| Crystal | Method | ΔZPVE on adsorption [eV] | Bader net charge Q_ads [e] | Adsorption-induced work function change at a coverage of one adsorbate per 1.2 nm² [eV] | Highest-frequency harmonic mode of the adsorbate [cm-1] |
|---|---|---|---|---|---|
| C2H4 adsorbate on Mo(111) | rev-vdW-DF2 | -0.01 | -0.73 | -0.22 | 2998 |